DFT (LDA) predicts that PbSiGe2 (space group P3m1) (uniaxially strained by -1.5% along [0001]) has a DOS within ~0.2 eV of E_F of 0.120 states/eV per atom. PBE+D3(BJ) predicts that AgYNF (space group P3m1) has a DOS within ~0.2 eV of E_F of 0.305 states/eV per atom and an average electron speed at the Fermi level of 2.483 10⁵ m/s. revTPSS predicts that HfZrSe2Te2 (space group P2/m) has a DOS within ~0.2 eV of E_F of 0.140 states/eV per atom. DFT-PBEsol predicts that ZrPb3 (space group I4/mmm) has a DOS within ~0.2 eV of E_F of 0.617 states/eV per atom, an elastic modulus C11 of 79.58 GPa, an elastic modulus C12 of 96.48 GPa, an elastic modulus C13 of 44.43 GPa, an elastic modulus C33 of 95.81 GPa and an elastic modulus C44 of 5.05 GPa. DFT-r2SCAN gives NbNBr (space group Pmn2_1) a DOS within ~0.2 eV of E_F of 0.420 states/eV per atom. DFT-PBEsol predicts that WTaSe2Te2 (space group P-6m2) has a DOS within ~0.2 eV of E_F of 0.524 states/eV per atom. DFT-PBE predicts that Sb2TiAlO6 (space group Pmm2) has a DOS within ~0.2 eV of E_F of 0.239 states/eV per atom, a spin polarization around the Fermi energy of 51.55 % and a largest local magnetic moment (spin contribution) of 0.474 μB. LDA (VWN) gives A-type praseodymium(III) oxide ((10-10) in-plane biaxial strain of +2%) a DOS within ~0.2 eV of E_F of 3.620 states/eV per atom, a spin polarization around the Fermi energy of 100 % and a largest local magnetic moment (spin contribution) of 1.925 μB. DFT-PBE predicts that CuMg4As3 (space group P-6m2) has a DOS within ~0.2 eV of E_F of 0.158 states/eV per atom. DFT-PBE predicts that FePtPdNi (space group Pmmm) (uniaxially strained by -1% along [001]) has a DOS within ~0.2 eV of E_F of 0.843 states/eV per atom, an average electron speed at the Fermi level of 3.035 10⁵ m/s, a spin polarization around the Fermi energy of -57.04 %, a largest local magnetic moment (spin contribution) of 3.150 μB, a strain energy of 0.734 meV/atom and a tension-positive uniaxial stress of -1.644 GPa. r2SCAN+rVV10 predicts that PdAuAg2 (space group Pmm2) ((001) in-plane biaxial strain of -3%, no out-of-plane cell relaxation) (remark: doubtful: the k-mesh, or the interpolation on it, may be too coarse) has a DOS within ~0.2 eV of E_F of 0.265 states/eV per atom and an average electron speed at the Fermi level of 10.32 10⁵ m/s. DFT-PBE predicts that Mn2ZnAl (space group P4/mmm) has a DOS within ~0.2 eV of E_F of 0.691 states/eV per atom, an average electron speed at the Fermi level of 3.746 10⁵ m/s, a spin polarization around the Fermi energy of -47.68 % and a largest local magnetic moment (spin contribution) of 2.536 μB. DFT-PBE predicts that YAuAl (space group F-43m) has a DOS within ~0.2 eV of E_F of 1.445 states/eV per atom and an average electron speed at the Fermi level of 2.044 10⁵ m/s. DFT-r2SCAN predicts that Cu2AlSe2 (space group I4/mmm) has a DOS within ~0.2 eV of E_F of 0.333 states/eV per atom. DFT-PBE predicts that Sr2HfRuO6 (space group I4/m) has a DOS within ~0.2 eV of E_F of 0.267 states/eV per atom, a spin polarization around the Fermi energy of -98.47 % and a largest local magnetic moment (spin contribution) of 1.211 μB. DFT-r2SCAN predicts that PbRhPAs (space group P3m1) has a DOS within ~0.2 eV of E_F of 0.410 states/eV per atom and an average electron speed at the Fermi level of 6.956 10⁵ m/s.